Calculated properties

| crystal | space group | system | theory | remark | result |
|---|---|---|---|---|---|
| bixbyite diindium trioxide | - | P_O center, charge +1, atom: O with 1 P at 1.70 Å and 2 In at 2.21 to 2.23 Å, 1.7 Å from the defect | PBEsol ΔSCF on r2SCAN geometries | such values missed their lab check | core-level O 1s binding-energy shift (relative to the perfect crystal) 1.42 eV |
| dehydrated amorphous SiO2 with strained, exposed Si sites and 1.4 free OH/nm² | - | surface O atom (bonded to 3 Si; 3.7 Å below the adsorbate-free surface's top heavy atom) beside reacted SiHCl3 (split into Cl3Si (on O) and H (on Si)), coverage 0.69 × 10¹⁴ cm⁻² | r2SCAN on r2SCAN+rVV10 geometries | one small patch, and a learned potential made the glass; the surface is metastable, as it has a lower form; other products may be lower | Bader charge of O (ground state) -1.66 e; Bader charge of O (with the core hole, counting its charge) -0.98 e |
| β-Ga2O3(010), hydroxylated, terminal OH 5.8 nm⁻², bridging OH 5.8 nm⁻² | - | reaction O-H* + HfCl4 → O-HfCl3* + HCl (first ligand exchange), slab model with a 1.37 nm² lateral cell | r2SCAN+rVV10 | - | length of the new Hf-O bond in the product 1.88 Å |
| HfO2 in the orthorhombic Pbcn structure with 6.25% Ti substitution on the cation sublattice | - | on a (111) polar-phase template at +2% epitaxial strain, in its own energetically favored orientation, one Hf30Ti2O64 quasirandom configuration | r2SCAN+rVV10 | not checked against measurements | energy relative to the polar Pca21 film 34.9 meV per formula unit |
| aluminium nitride | - | Re_Al center, most stable geometry for each charge state | DD-r2SCAN | not checked against measurements | relaxation volume (charge 0) 4.3 Å³; slope of the formation energy with tensile biaxial strain in the (001) plane (charge 0) -178 meV/%; slope of the formation energy with tensile strain under uniaxial stress along [100] (charge 0) -63 meV/% |
| OH⁻ attack on a Ge(SiH3)2F-SiH3 cluster representing SiGe with Ge–Si bond rupture in aqueous medium | - | associative attack at 1 molar etchant, with 3 more water molecules included explicitly | ωB97M-V/SMD//B3LYP-D4 | this method missed its lab check | electronic energy of the product complex relative to the separated reactants -87.8 kJ/mol |
| vapor-phase elimination of atomic Cl from WFCl5 to give WFCl4 | - | - | ωB97M-V//ωB97X-D3(BJ) | not checked against measurements | bond dissociation energy at 0 K 1.99 eV |
| the transition state of the gas-phase reaction CoCp(CO)2 + Si(OH)4 → Co(OSi(OH)3)(CO)2 + CpH | - | triplet path; second reactant: a molecular model of a silanol, in a model with no Si-H; surface modeled: silica | ωB97X-D3(BJ) | - | magnitude of the imaginary frequency 1084 cm-1; total Hirshfeld charge on the first reactant's atoms 0.19 e; net spin population on the first reactant's atoms 1.96 |
| gas-phase dissociative electron attachment e⁻ + SiMe3(OMe) → SiMe3 + OCH3⁻ | - | - | PBE0-D3(BJ)//ωB97X-D3(BJ) | not checked against measurements | thermochemical threshold energy at 0 K 3.36 eV |
| WF6 on a Si0.5Ge0.5(100) slab with Si-bound OH and Ge-bound H on each dimer, on alternating sides of the row | - | undissociated, 0.82 molecules/nm² | rev-vdW-DF2//r2SCAN+rVV10 | not checked against measurements; one random arrangement of the alloy | adsorption energy (negative if bound) -0.39 eV |
| polar orthorhombic (Pca21) ZrO2 with Ge on 6.25% of the cation sites | - | clamped to the polar phase's (001) plane at +3% biaxial strain, in its own lowest orientation, one quasi-random Zr30Ge2O64 cell | HSE06 on r2SCAN+rVV10 geometries | not checked against measurements | calculated band gap (counting any defect levels) 5.50 eV |
| an O vacancy with added 2 H near the interface of HfO2/SiO2 on Si0.75Ge0.25(001) strained to Si | - | 0.1 Å into the amorphous SiO2 from interface 1, the upper (001) face of Si0.75Ge0.25 against SiO2 | HSE06 | one site in one model; not checked against measurements | binding energy (positive if bound) relative to 2 separate atoms of interstitial H 6.6 Å into the Si0.75Ge0.25 (Fermi level at the VBM of Si0.75Ge0.25) 2.25 eV; binding energy (positive if bound) relative to 2 separate atoms of interstitial H 6.6 Å into the Si0.75Ge0.25 (Fermi level at mid-gap of Si0.75Ge0.25) 3.16 eV; binding energy (positive if bound) relative to 2 separate atoms of interstitial H 6.6 Å into the Si0.75Ge0.25 (Fermi level at the CBM of Si0.75Ge0.25) 2.42 eV |
| 4H-carborundum | - | F_i–B_C complex, most stable geometry for each charge state | HSE06 | not checked against measurements | change in formation energy at a hydrostatic volume change of -1.5% (charge 0) 313 meV; change in formation energy at a hydrostatic volume change of +1.5% (charge 0) -307 meV; change in formation energy at -2% biaxial strain in the (001) plane (charge 0) 400 meV; change in formation energy at +2% biaxial strain in the (001) plane (charge 0) -395 meV; change in formation energy at -1% strain under uniaxial stress along [100] in the most favourable orientation (charge 0) 74 meV; change in formation energy at +1% strain under uniaxial stress along [100] in the most favourable orientation (charge 0) -88 meV |
| Mo | Im-3m | Ti-Ti pair (Ti on Mo's site), 108-site supercell, 4.47 Å apart, on lattice sites 4.46 Å apart, sharing 2 host neighbours | RPBE on rescaled r2SCAN geometries | the same calculation in r2SCAN missed its lab check on indium's pairs in Cu and Ag | binding energy (positive if they attract) -0.042 eV |
| polar orthorhombic (Pca21) ZrO2 with Mg on 3.12% of the cation sites and Nb on 6.25% of the cation sites | - | stress-free, one quasi-random Zr29Nb2MgO64 cell | r2SCAN+rVV10 | - | mean Bader charge of Nb 2.88 e; mean Bader charge of Zr 2.69 e; mean Bader charge of Mg 1.78 e; mean Bader charge of O -1.34 e |
| c-boron nitride | - | Ti_B center | r2SCAN | - | Bader charge of the Ti atom (defect charge +1) 1.98 e; Bader charge of the Ti atom (defect charge 0) 1.70 e; Bader charge of the Ti atom (defect charge -1) 1.37 e |
| 2H-molybdenum(IV) selenide | - | H_i center | r2SCAN+rVV10 with HSE06 band edges | not checked against measurements | highest stable charge 1 e |
| CH3N/C54-TiSi2(131) (Si/Ti-terminated, axis convention a < b < c) | - | - | rev-vdW-DF2 | - | shortest bond from adsorbate N to surface Si 1.77 Å; shortest bond from adsorbate N to surface Ti 2.10 Å; C-H bond length within the adsorbate 1.10 Å; C-N bond length within the adsorbate 1.47 Å |
| cubic BAs | F-43m | C on As's site | HSE06 + a hydrogenic model with r2SCAN's band mass | not checked against measurements | transition level above valence band (0/-1) 0.07 eV; transition level below conduction band (0/-1) 1.75 eV |
| transition state for gas-phase addition of SiH2Cl2 to WO2Cl2 to form WO(SiH2ClO)Cl3 | - | via the spin-singlet route | ωB97X-D3(BJ) | - | magnitude of the imaginary frequency 150 cm-1; total Hirshfeld charge on the first reactant's atoms 0.01 e |
| defect complex of an oxygen vacancy and an added hydrogen atom near the a-Al2O3/a-InGa3Zn2O8 heterointerface | - | in the amorphous InGa3Zn2O8, 0.8 Å away from interface 2 | HISS | one site in one model; a metastable level in HSE06; the passivant doesn't stay bonded at the defect; includes a wider rearrangement of the stack; the same calculation in HSE06 missed its lab check | transition level above valence band of amorphous InGa3Zn2O8 (+2/+1) 2.20 eV |
| Zn-doped antipolar orthorhombic Pbca Hf0.5Zr0.5O2 with 6.25% Zn on the cation sites and 3.12% charge-compensating O vacancies on the O sites | - | cell and ions relaxed to zero stress, single Hf15Zr15Zn2O62 SQS cell | r2SCAN+rVV10 | not checked against measurements | energy relative to the polar Pca21 phase -10.3 meV per formula unit |
| β-Si3N4(0001) with 6.0 NH2 and 6.0 NH per nm² | - | band of the bend of NH bonded to two Si (the highest in wavenumber of 3 such; one mode per cell) at the reacting site after the step Mo(CO)6 → Mo(CO)5* + CO, 1.5 nm² cell | rev-vdW-DF2 | not checked against measurements; the product may have lower forms | infrared intensity (per cell, field normal to the surface) 8.8 km/mol |
| Mo(NtBu)2(NMe2)2 adsorbed on amorphous HfO2 with 6.7 OH per nm² | - | coverage 0.42 per nm², intact | r2SCAN+rVV10 | not checked against measurements; one small patch, and a learned potential made the glass; at best metastable, as a reacted form is lower in r2SCAN+rVV10 | adsorption energy (negative if bound) -1.70 eV |